Q: What does PBEsol+U give for Cr2ZnO4 (I41/amd)?
A: The computed minimum direct energy gap is 2.471 eV.

Task: estimate the r2SCAN meta-GGA result for Al3LuC3 (P63/mmc) (with the lattice vectors of ScAl3C3).
Answer: computed bandgap 0.2 eV

Task: estimate the PET-MAD-S 1.6 (machine-learned potential) result for ordered TlBr0.5Cl0.5 (P4/mmm).
Answer: cell volume per atom 30 Å³/atom

Task: estimate the PBE+D3(BJ) result for MoSTe (P63mc).
Answer: computed minimum direct energy gap 1.298 eV